Simulation summary

r2SCAN+U run on Mn₂InGaO₆ [R3] finished: VBM offset between the two spin channels = 1.88 eV, absolute difference between majority- and minority-spin CBM energies = 1.24 eV